Simulation summary

Within harmonic transition-state theory on rev-vdW-DF2, SiF<sub>3</sub>(a) → SiF<sub>2</sub>(a) + F(a) on the Mo(111) facet (remark: this method missed its lab check on barriers) is found to have a log10 of the forward rate coefficient in s⁻¹ at 200 °C of 8.1, a log10 of the forward rate coefficient in s⁻¹ at 300 °C of 9.1, a log10 of the forward rate coefficient in s⁻¹ at 400 °C of 9.7 and a lg(k<sub>rev</sub>/s⁻¹) at 300 °C, site-normalised, unit coverages of 8.1. the reaction CHNHC* → CHNC* + H* on Ir(111) was studied in harmonic transition-state theory on optB88-vdW//rev-vdW-DF2 (remark: the same calculation in rev-vdW-DF2 missed its lab check on barriers), where its log10 of the forward rate coefficient in s⁻¹ at 200 °C equals -0.9, its log10 of the forward rate coefficient in s⁻¹ at 300 °C equals 1.5, its log10 of the forward rate coefficient in s⁻¹ at 400 °C equals 3.2 and its lg(k<sub>rev</sub>/s⁻¹) at 300 °C, site-normalised, unit coverages equals 1.7. the reaction Rh(cod)(Cp)* + O* → Rh(cyclo[CCHCHCHCH])(cod)* + OH* on Rh(211) (cod: 1,5-cyclooctadiene) was studied in harmonic transition-state theory on r²SCAN+rVV10//rev-vdW-DF2 (remark: the same calculation in rev-vdW-DF2 missed its lab check on barriers; the slab's lower magnetic state isn't used), where its log10 of the forward rate constant in site⁻¹ s⁻¹ at 200 °C and unit coverages equals 1.5, its log10 of the forward rate constant in site⁻¹ s⁻¹ at 300 °C and unit coverages equals 3.7, its log10 of the forward rate constant in site⁻¹ s⁻¹ at 400 °C and unit coverages equals 5.2 and its lg(k<sub>rev</sub>/s⁻¹) at 300 °C, site-normalised, unit coverages equals -8.3. the reaction Sc(C2H4)Cp2* → ScCp2* + C2H4* on Al/Sc-terminated Al3Sc(111) was studied in harmonic transition-state theory on optB88-vdW//rev-vdW-DF2 (remark: the same calculation in rev-vdW-DF2 missed its lab check on barriers; an earlier saddle may be higher; no saddle was found on the path), where its log10 of the forward rate coefficient in s⁻¹ at 200 °C equals 10.8, its log10 of the forward rate coefficient in s⁻¹ at 300 °C equals 11.2, its log10 of the forward rate coefficient in s⁻¹ at 400 °C equals 11.5 and its lg(k<sub>rev</sub>/s⁻¹) at 300 °C, site-normalised, unit coverages equals 8.6. CH<sub>3</sub>NH(a) → CH<sub>2</sub>NH(a) + H(a) on the Ru(10-15) facet was studied in harmonic transition-state theory on RPBE//rev-vdW-DF2, where its log10 of the forward rate coefficient in s⁻¹ at 200 °C equals 7.2, its log10 of the forward rate coefficient in s⁻¹ at 300 °C equals 8.2, its log10 of the forward rate coefficient in s⁻¹ at 400 °C equals 8.9 and its lg(k<sub>rev</sub>/s⁻¹) at 300 °C, site-normalised, unit coverages equals 7.0. the decomposition of chemisorbed or physisorbed Ti(NH<sub>2</sub>)Br<sub>4</sub> to surface-bound Ti(NH)Br<sub>4</sub> and H on N/Ti-terminated TiN(100) was studied in harmonic transition-state theory on RPBE//rev-vdW-DF2, where its log10 of the forward rate coefficient in s⁻¹ at 200 °C equals -0.1, its log10 of the forward rate coefficient in s⁻¹ at 300 °C equals 2.2, its log10 of the forward rate coefficient in s⁻¹ at 400 °C equals 3.8 and its lg(k<sub>rev</sub>/s⁻¹) at 300 °C, site-normalised, unit coverages equals 7.0. SiHI* dissociation to SiI* + H* on Si-terminated PtSi(011) (cell axes ordered b < a < c) was studied in harmonic transition-state theory on r²SCAN+rVV10//rev-vdW-DF2 (remark: the same calculation in rev-vdW-DF2 missed its lab check on barriers), where its log10 of the forward rate coefficient in s⁻¹ at 200 °C equals 9.2, its log10 of the forward rate coefficient in s⁻¹ at 300 °C equals 9.9, its log10 of the forward rate coefficient in s⁻¹ at 400 °C equals 10.4 and its lg(k<sub>rev</sub>/s⁻¹) at 300 °C, site-normalised, unit coverages equals 4.7. C<sub>6</sub>H<sub>6</sub>(ad) → cyclo-CCHCHCHCHCH(ad) + H(ad) on cobalt (0001) was studied in harmonic transition-state theory on optB88-vdW//rev-vdW-DF2 (remark: the same calculation in rev-vdW-DF2 missed its lab check on barriers), where its log10 of the forward rate coefficient in s⁻¹ at 200 °C equals 3.2, its log10 of the forward rate coefficient in s⁻¹ at 300 °C equals 4.9, its log10 of the forward rate coefficient in s⁻¹ at 400 °C equals 6.2, its lg(k<sub>rev</sub>/s⁻¹) at 300 °C, site-normalised, unit coverages equals 9.6 and its log10 of the reactive uptake coefficient per gas-surface collision at T = 300 °C equals 0.0. Within harmonic transition-state theory on RPBE//rev-vdW-DF2, the elementary step SiH<sub>2</sub>F* → SiH<sub>2</sub>* + F* on the Si-terminated (011) surface of MnP-type RhSi (axes b < a < c) is found to have a log10 of the forward rate coefficient in s⁻¹ at 200 °C of 9.6, a log10 of the forward rate coefficient in s⁻¹ at 300 °C of 10.1, a log10 of the forward rate coefficient in s⁻¹ at 400 °C of 10.5 and a lg(k<sub>rev</sub>/s⁻¹) at 300 °C, site-normalised, unit coverages of 7.9. the surface reaction SiH<sub>2</sub>OH_ads → SiH<sub>2</sub>_ads + OH_ads on tetragonal WSi<sub>2</sub>(112), Si termination was studied in harmonic transition-state theory on optB88-vdW//rev-vdW-DF2 (remark: the same calculation in rev-vdW-DF2 missed its lab check on barriers), where its log10 of the forward rate coefficient in s⁻¹ at 200 °C equals 12.2, its log10 of the forward rate coefficient in s⁻¹ at 300 °C equals 12.3, its log10 of the forward rate coefficient in s⁻¹ at 400 °C equals 12.4 and its lg(k<sub>rev</sub>/s⁻¹) at 300 °C, site-normalised, unit coverages equals 8.1. the reaction Al(N(CH3)2)3* + IrF6* → Al(N(CH3)2)3F* + IrF5* on Al/Ir-terminated IrAl(110) was studied in harmonic transition-state theory on r²SCAN+rVV10//rev-vdW-DF2 (remark: the same calculation in rev-vdW-DF2 missed its lab check on barriers; the surface itself rearranges; only an estimate, as no saddle converged), where its log10 of the forward rate constant in site⁻¹ s⁻¹ at 200 °C and unit coverages equals 13.0, its log10 of the forward rate constant in site⁻¹ s⁻¹ at 300 °C and unit coverages equals 13.1 and its log10 of the forward rate constant in site⁻¹ s⁻¹ at 400 °C and unit coverages equals 13.1. the reaction CH2CHCHCH* → CHCHCHCH* + H* on Si-terminated C54-TiSi2(111) was studied in harmonic transition-state theory on rev-vdW-DF2 (remark: this method missed its lab check on barriers; the surface itself rearranges), where its log10 of the forward rate coefficient in s⁻¹ at 200 °C equals 3.9, its log10 of the forward rate coefficient in s⁻¹ at 300 °C equals 5.5, its log10 of the forward rate coefficient in s⁻¹ at 400 °C equals 6.7 and its lg(k<sub>rev</sub>/s⁻¹) at 300 °C, site-normalised, unit coverages equals 5.8.